compound & space group & system & functional & remark & result \\
\hline
Sc$_{3}$AsS$_{2}$ & Immm & neutral interstitial arsenic, 30-atom cell, μ$_{i}$ = μ$_{i}$(pure element) & PET-OMat-S (machine-learned potential) & - & ΔE$_{f}$ 3.73 eV \\
SrLaTeSe & R3m & - & DFT (PBEsol) & without LO-TO splitting & highest Γ-point phonon frequency 162 cm^-1 \\
La-Zn-In compound La$_{2}$Zn$_{2}$In$_{3}$ & P2$_{1}$/m & neutral indium vacancy (6-fold site), 28-atom cell, μ$_{i}$ = μ$_{i}$(pure element) & r²SCAN+SOC & doubtful: it includes the strain energy of another functional's geometry & ΔE$_{f}$ 1.96 eV \\
BaTlSb & P63mc & (10-10) surface, 16.7 Å film & DFT (PBEsol) & - & surface energy per unit area 0.69 J m⁻² \\
Sn$_{3}$GeSe$_{4}$ & Pm & substitutional copper on the germanium site, site fraction 1/4 & rVV10 & - & theoretical largest spacing between adjacent energy levels near the Fermi level 0.483 eV; theoretical occupied-unoccupied gap 0.000 eV \\
zirconium titanium tin sulfide ZrTi$_{2}$Sn$_{2}$S$_{10}$ & - & substitutional arsenic on the sulfur site (next to 3 Ti) in a sheet, site fraction 1/30 & DFT (PBEsol) & doubtful: this method may have relaxed the cell to another structure than the given one & work function 5.77 eV \\
Zr-Ru-Rh compound Zr$_{4}$RuRh & P4/mmm & neutral zirconium on the rhodium site, calculated in a cell of 24 atoms & AM05 & - & D(E) averaged from about 0.4 eV below to about 0.4 eV above E$_{F}$ 1.029 states/eV per atom \\
K3RbLi4Te4 & I4mm & - & PET-OMat-S (machine-learned potential) & - & G$_{VRH}$ 11.87 GPa; E$_{Hill}$ 29.49 GPa; maximum phonon frequency at Γ (simulation cell) 317.5 cm^-1; mixing enthalpy with respect to P4/nmm RbLiTe and P4/nmm KLiTe 2.158 meV/atom; Poisson's ratio (Voigt–Reuss–Hill average) 0.242; aggregate compressional wave velocity V$_{P}$ 3.253 km/s \\